Q: What does DFT-PBEsol give for the (001) surface of rock-salt TaC in Fm-3m (13.3 Å film)?
A: The mean distance to the nearest neighbour is 2.167 Å, the distance between the film's outermost nuclei is 11.23 Å and the shortest distance between two atoms is 2.069 Å.

Q: What does DFT-PBEsol give for In replacing Sn (In_Sn) in PbSnSSe in No. 160 (1 in 7)?
A: The substitution energy is 0.31 eV.

Q: What does vdW-DF2 give for an isolated sheet of Ga2TeSe in No. 160 (2 layers) (remark: doubtful)?
A: The electron affinity is 3.87 eV.

Task: estimate the DFT-PBEsol result for Zn substituting for Ga (site 2 of 3) in Ga3P2As in Cmc21 (8.33% Zn).
Answer: lattice constant a 3.858 Å, lattice constant b 20.18 Å, lattice constant c 6.411 Å, mean distance from the doped site to its 4 nearest neighbours 2.370 Å and change in volume per atom -0.458 %

Q: What does rSCAN give for a (11-20)-oriented FeNiAs4 surface in No. 166 (8.2 Å film) (remark: doubtful)?
A: The work function is 4.90 eV.

Q: What does vdW-DF-cx give for the (11-20) surface of NiPt in P-6m2 (6.7 Å film)?
A: The density of states within about 0.2 eV of the Fermi level is 1.700 states/eV per atom, the spin polarisation near the Fermi level is -48.44 % and the largest spin moment on one atom is 0.802 μB.

Q: What does PBE+D3(BJ) give for La replacing Hf (La_Hf) in HfSnS4 in No. 10 (under +1.5% of biaxial strain in the (100) plane ({0001} on the underlying hexagonal axes), 1 in 4)?
A: The calculated gap between filled and empty levels is 0.000 eV.

Q: What does DFT-r2SCAN give for a (100)-oriented D022 NbPd3 surface in No. 139 (7.9 Å film) (remark: doubtful: it includes the strain energy of another functional's geometry)?
A: The surface energy is 2.22 J/m2.

Task: estimate the DFT-r2SCAN result for Al2PAs in No. 8.
Answer: mean distance from Al to its 4 nearest neighbours 2.414 Å

Task: estimate the rVV10 result for the neutral S vacancy (V_S) in WMoSTe3 in No. 156 (24-atom cell).
Answer: mean outward shift of the defect site's first shell of neighbours -0.031 Å and largest shift of a host atom 0.047 Å

Task: estimate the DFT-PBE result for Sn replacing Ga (Sn_Ga) in In2GaTe3 in No. 164 (1 in 4) (remark: doubtful).
Answer: lattice constant c 10.76 Å

Q: What does DFT-PBEsol give for cubic BSb?
A: The formation energy is 0.37 eV/atom.

Task: estimate the DFT-PBEsol result for the neutral Ge vacancy (V_Ge) in stannite Cu2ZnGeS4 in No. 121 (32-atom cell, from the pure elements).
Answer: formation energy 3.32 eV

Q: What does DFT-r2SCAN give for a (110)-oriented WMoGe2Si2 surface in No. 12 (12.0 Å film) (remark: doubtful: it includes the strain energy of another functional's geometry)?
A: The surface energy is 1.88 J/m2.

Task: estimate the r2SCANh result for In4Te3S3 in P1 (remark: doubtful: it includes the strain energy of another functional's geometry).
Answer: energy of mixing from In2S3 and In2Te3 in the Imm2 structure 22.25 meV/atom

Q: What does DFT-PBE give for MoWP2O10 in P4mm (remark: doubtful: it includes the strain energy of another functional's geometry)?
A: The energy of mixing from MoPO5 and WPO5 in the P4/n structure is 6.839 meV/atom.

Q: What does DFT (LDA) give for a (010)-oriented CsRbSiBrI5 surface in No. 44 (4.0 Å film)?
A: The ionization potential is 5.66 eV.

Q: What does DFT-r2SCAN give for a (101)-oriented ThCr2Si2-type BaRu2As2 surface (7.9 Å film)?
A: The work function is 4.16 eV.

Task: estimate the LAK result for RuPtGeSi in No. 4.
Answer: calculated band gap 0.00 eV

Q: What does DFT-PBE give for the neutral Mg vacancy (V_Mg) in MgZn3O4 in No. 156 (under -2% of biaxial strain in the (0001) plane, 32-atom cell) (remark: doubtful: the moment doesn't fit the electron count, so bands are partly filled on this k-mesh)?
A: The net spin moment of the cell is 1.731 μB and the largest spin moment on one atom is 0.374 μB.

Task: estimate the DFT-r2SCAN result for the neutral Mo vacancy (V_Mo) (site 2 of 4) in Hf3ZrMo8 in No. 160 (36-atom cell, from the pure elements) (remark: doubtful: it includes the strain energy of another functional's geometry).
Answer: formation energy 3.25 eV

Q: What does optB88-vdW give for In4Sb3As in No. 215?
A: The volume is 35.1 Å³/atom.

Task: estimate the DFT-r2SCAN result for the (11-20) surface of wurtzite InP in P63mc (6.3 Å film).
Answer: mean distance to the nearest neighbour 2.525 Å, distance between the film's outermost nuclei 4.560 Å and shortest distance between two atoms 2.496 Å

Task: estimate the DFT (LDA) result for InGaAl4N6 in Cm (remark: doubtful: it includes the strain energy of another functional's geometry).
Answer: formation energy -1.27 eV/atom